Simulation summary

Ni replacing Si in 4H-silicon carbide (4H polytype, Si(h) site, q = -1, S = 3/2, ~C_3v) was studied in r2SCAN on HSE06 geometries, where its N↑ − N↓ summed over all C atoms equals 1.21 electrons, its N↑ − N↓ summed over all Ni atoms equals 1.58 electrons and its N↑ − N↓ summed over all Si atoms equals 0.22 electrons.